formula	symmetry	system	method	result
monoclinic Pt3Si	-	-	r²SCAN	electronic density of states near the Fermi level (within about 0.2 eV) 0.192 states/eV per atom
Co2Cu2Al	I4/mmm, No. 139	(0 0 1) slab, 14.2 Å thin film	GGA-PBEsol	electronic density of states near the Fermi level (within about 0.2 eV) 1.111 states/eV per atom; spin polarisation in the vicinity of the Fermi level -67.59 %; maximum spin magnetic moment on a single atom 0.812 μB
V4Mo4Cr	I4/mmm	(110) surface, 19.2 Å film	HSE	electronic density of states near the Fermi level (within about 0.2 eV) 0.559 states/eV per atom
Sc6Sn2O	Fm-3m, No. 225	-	GGA-PBEsol	electronic density of states near the Fermi level (within about 0.2 eV) 1.227 states/eV per atom; Hill-averaged shear modulus G_H 35.37 GPa; Hill-averaged Young's modulus 93.51 GPa; elastic stiffness c11 116.9 GPa; elastic stiffness c12 72.97 GPa; elastic stiffness c44 48.69 GPa